r2SCAN+rVV10 on r2SCAN geometries gives cleavage fracture along a (100) sheet of H_i defects in monoclinic Ga2O3 [C2/m] (β-Ga2O3-type structure, b < c < a, β = 104°, 11.29 H/nm² (2 per primitive surface cell), charge-neutral cell, cleaved between atomic planes 1.83 Å apart, O-terminated on both faces) (remark: not checked against measurements; the guests' form in the crystal is probably only metastable) a change in the work of rigid separation from the pure host value, per hydrogen atom of -0.36 eV, a σ_max of the rigid traction–separation curve (estimated at the r²SCAN peak position) of 11.2 GPa and a relative change in cohesive strength vs. the pure crystal (estimated at the r2SCAN peak-stress separation) of -36.2 %.